DFT results

compound & space group & method & remark & result \\
\hline
GaCuPdSc & F$\bar{4}$3m, No. 216 & r²SCAN & metallic, and in good metals electrons carry most of the heat & bulk over shear modulus 4.69; longitudinal sound speed 4.62 km/s; transverse sound speed 1.88 km/s; mean sound speed 2.13 km/s; Debye temperature 256 K; minimum lattice thermal conductivity 0.76 W/(m K) \\
L21 AlVCo$_{2}$ & - & r²SCAN & - & log moment slope with log volume 0.79; hydrostatic bulk modulus 205 GPa \\
Nb$_{4}$Mn$_{6}$MgO$_{18}$ & P3, No. 143 & r2SCAN+U & - & electron mass (in the ab plane) 6.2 m_e \\
Ce$_{3}$NS$_{3}$ & Pnma, No. 62 & r²SCAN & - & nearest neighbours (Ce–N) 2.28 Å; nearest neighbours (Ce–S) 2.86 Å \\
Ir$_{4}$HfY$_{2}$Ge$_{3}$ & P$\bar{4}$m2, No. 115 & r²SCAN & - & interband ε2 (0.5 eV) 45; interband ε2 (0.75 eV) 28; interband ε2 (1 eV) 25; interband ε2 (1.25 eV) 20; interband ε2 (1.5 eV) 12; interband ε2 (2 eV) 14 \\
AlMnB & C2/m, No. 12 & r²SCAN & - & bulk modulus 145 GPa \\
MgCr$_{2}$O$_{10}$P$_{2}$ & P1, No. 1 & HSE06 & - & computed band gap 1.36 eV \\
Li$_{3}$MnO$_{4}$ (lithium hypomanganate) & Pmn2$_{1}$, No. 31 & r2SCAN+U & - & Curie Weiss temperature 5.5 K \\